First-principles data

rebonded SB step model of otherwise clean Si(001)-(2 × 1), reaction Br* + H* → HBr(g) (recombinative desorption) at two neighbouring rebonded atoms at a step's foot (Si-Br and Si-H), surface supercell of 4.73 nm² by HSE06-D3(BJ)//r2SCAN+rVV10 (remark: r2SCAN+rVV10 missed its lab check on barriers; a structure isn't fully relaxed; no saddle was found; other bonds change too; the steps were kept buckled, though a level form with spins is lower in some methods) → barrier height 3.20 eV